Computed values

According to MS2, a sheet of HfZrTi2Se8 (+1% uniaxial strain in its plane, at right angles to a shortest lattice vector) has a conduction band minimum below the vacuum level of 5.32 eV.

According to LAK, a sheet of Sn2SeTe (-1% biaxial strain in its plane) (remark: doubtful: it relaxed to a cell whose proportions differ from the given one's by over 8%) has a conduction band minimum below the vacuum level of 3.08 eV.

According to vdW-DF-cx, a two-dimensional structure of GeO4Sn has a conduction band minimum below the vacuum level of 5.72 eV.

According to BLYP, a sheet of TiSn2Se6 has a conduction band minimum below the vacuum level of 5.45 eV.

At the PBEsol+D3(BJ) level, a two-dimensional structure of BiSbTe3 (+4% uniaxial strain along a shortest lattice vector) shows a conduction band minimum below the vacuum level of 4.65 eV.

At the N12-SX level, a two-dimensional structure of FIPb (+1% uniaxial strain in its plane, at right angles to a shortest lattice vector) shows a conduction band minimum below the vacuum level of 3.78 eV.

According to PBEsol, a two-dimensional structure of aluminum monoselenide (-1% biaxial strain in its plane) has a conduction band minimum below the vacuum level of 3.97 eV.

According to HSE06@PBE, a two-dimensional structure of GeInSbTe4 (remark: doubtful) has a conduction band minimum below the vacuum level of 4.23 eV.